Within LDA, ReSTe (P-1, triclinic) is found to have a hole effective mass (harmonic mean over directions) of 0.603 mₑ.
Within PBEsol+D3(BJ), Cu2SiS2Se (Imm2, orthorhombic) (remark: doubtful) is found to have a hole effective mass (harmonic mean over directions) of 1.121 mₑ.